First-principles data

indium gallium oxide (amorphous, 1 In per 1 Ga), In atom (bonded to 5 O; to 6 O without the defect; 2.25 Å from the defect) at an O vacancy (charge 0; the missing O was bonded to 3 In and 1 Ga; nearest metals In at 1.7 Å, Ga at 1.8 Å, In at 2.2 Å, In at 2.6 Å and Ga at 3.0 Å) by HSE06 on r²SCAN geometries (remark: such values missed their lab check, which had only other elements; a learned potential made the glass; the sign means little, as η is near 1) => ¹¹⁵In NMR quadrupolar coupling parameter C_Q -241 MHz
aqueous InF<sub>2</sub>(H<sub>2</sub>O)-OIn(OH)<sub>2</sub>(H<sub>2</sub>O) + H<sub>2</sub>O<sub>2</sub> reaction (In–O cleaved, etchant O–O bond preserved, In<sub>2</sub>O<sub>3</sub> cluster model), 3 extra explicit H2O, [etchant] = 1 M, incoming ligand coordinates to the metal first by PBE0-D3(BJ)/SMD//B3LYP-D4 (remark: this method missed its lab check; in ωB97M-V/SMD it lies below a neighboring minimum, so is no barrier from that side; includes the metal's uptake of water; the metal may hold too few waters; forms with a further bridge, which can be much lower, were left out) => free energy of the hydrogen-transfer transition state TS2 with respect to the isolated reactants at 25 °C -50.5 kJ mol⁻¹
h-BN in P6<sub>3</sub>/mmc, No. 194, antisite nitrogen on the boron sublattice (N<sub>B</sub>), total magnetic moment 0 μB for q = +2 and 1 μB for q = +1 by hybrid DFT (HSE06) (remark: such values missed their lab check) => luminescence band width at 0 K for capture of an electron by the defect with charge +2 0.62 eV
monoclinic ZrO<sub>2</sub>, interstitial nitrogen atom (N<sub>i</sub>), total magnetic moment 0 μB for q = +3 and 1 μB for q = +2 by DD-r²SCAN (remark: the host also self-traps holes; such values missed their lab check) => vertical PL energy, valence band hole captured by the defect at q = +2 0.08 eV, vertical photoionization energy for hole emission from charge state +3 2.80 eV